Computed values

Formula & Space group & Method & Result \\
\hline
HgPdF6 & R-3 & hybrid DFT (HSE06) & theoretical energy band gap 3.67 eV \\
ScSiTe3 & No. 148 & r²SCAN+rVV10 & K0 26 GPa \\